Calculated properties

Formula, Space group, System, Theory, Remark, Mean density of states in a window of roughly ±0.4 eV centred on E_F [states/eV per atom]
Pd11SiIn4, C2, far pair, r²SCAN, -, 0.368
YbCd2, "P63/mmc, No. 194", -, optPBE-vdW, -, 0.490
TiHf4NbC6, P3m1, "P substituting for C (site 1 of 6), 1 in 24", PBEsol, doubtful, 0.211
Y5SnTe4, "I4/m, No. 87", "neutral point defect Y_Te, 30-atom supercell", WC, -, 0.532